Sc3GaAlN5 (scandium gallium aluminum nitride) (Cm) was studied in MACE-MPA-0 (machine-learned potential), where its lowest optical phonon at the zone centre (negative if imaginary) equals 111.0 cm⁻¹.

the Pt-Ni-Zn compound Pt2NiZn (C2/m) was studied in DFT (LDA), where its lowest optical phonon at the zone centre (negative if imaginary) equals 112.8 cm⁻¹.

Within EAM (force field), Fe2Co3Pt7Ni2 (P4mm) is found to have a lowest optical phonon at the zone centre (negative if imaginary) of 30.23 cm⁻¹.

Within SevenNet-0 (machine-learned potential), Mg2ScPO2 (I4/mmm) is found to have a lowest optical phonon at the zone centre (negative if imaginary) of -40.28 cm⁻¹.

Within DFT-PBEsol, half-Heusler ScNiBi is found to have a lowest optical phonon at the zone centre (negative if imaginary) of 180.8 cm⁻¹.

Ru3Fe2AlO9 (ruthenium iron aluminum oxide) (Cmmm) was studied in PET-OMat-S (machine-learned potential) (remark: not the ground state), where its lowest optical phonon at the zone centre (negative if imaginary) equals -214.6 cm⁻¹.

Al2PSb (P-4m2) (-2.4% uniaxial strain along [100]) was studied in DFT-PBE, where its lowest optical phonon at the zone centre (negative if imaginary) equals 95.89 cm⁻¹.

CsPbClBr2 (P4/mmm) was studied in DFT (LDA), where its lowest optical phonon at the zone centre (negative if imaginary) equals -40.71 cm⁻¹.

Al3Sb2Bi (I-4m2) was studied in optB88-vdW, where its lowest optical phonon at the zone centre (negative if imaginary) equals 47.95 cm⁻¹.

demicheleite-(Cl) (BiSCl) (+3% biaxial strain in the (001) plane, other dimensions held) was studied in PBE+D3(BJ), where its lowest optical phonon at the zone centre (negative if imaginary) equals 15.52 cm⁻¹, its mean electronic relative permittivity equals 7.054 and its long-wavelength refractive index (mean over directions) equals 2.656.

YBiAl2O6 (yttrium bismuth aluminum oxide) (R32) was studied in MACE-MPA-0 (machine-learned potential), where its lowest optical phonon at the zone centre (negative if imaginary) equals -95.94 cm⁻¹.

wurtzite InN (P6_3mc) was studied in PBE+D3(BJ), where its lowest optical phonon at the zone centre (negative if imaginary) equals 77.90 cm⁻¹.

Within DFT-r2SCAN, Sc2InN3 (P4/mmm) (+1.5% uniaxial strain along [001]) is found to have a lowest optical phonon at the zone centre (negative if imaginary) of 93.89 cm⁻¹.

In3P2As (Imm2) was studied in PET-MAD-S 1.6 (machine-learned potential), where its lowest optical phonon at the zone centre (negative if imaginary) equals 60.31 cm⁻¹.

Within PET-MAD-S 1.6 (machine-learned potential), Li2MgSb (lithium magnesium antimonide) (P6_3/mmc) is found to have a lowest optical phonon at the zone centre (negative if imaginary) of -155.5 cm⁻¹.

Mg2Zn3S4Se (R3m) was studied in DFT-r2SCAN, where its lowest optical phonon at the zone centre (negative if imaginary) equals 40.24 cm⁻¹.